{"compound": "monolayer of NbOCl2 isostructural with NbOI2", "system": "at +2% strain along the metal-oxygen chain axis with the other axis held, in a form with no polar shift, on the polar form's lattice", "method": "r2SCAN+rVV10", "remark": "not checked against measurements", "energy relative to the polar phase [meV per 8-atom cell]": 160.75}
{"compound": "hexagonal MoP", "space_group": "P-6m2", "system": "freestanding 3.98-nm-thick (0001)-oriented thin film, 25 atomic layers, both faces Mo-terminated", "method": "RPBE on rescaled r2SCAN geometries", "remark": "not checked against measurements", "energy per atom relative to the bulk crystal at 0 K (excess atoms referenced to Mo metal) [eV per atom]": 0.134, "nominal-area surface energy γ (0 K, excess atoms at the chemical potential of bulk Mo metal) [J m-2]": 2.92}